Computed values

Within SCAN, Au₃SbSe₄ [P4̄3m, No. 215] is found to have a N(E) within ~0.2 eV of E_F of 0.646 states/eV per atom.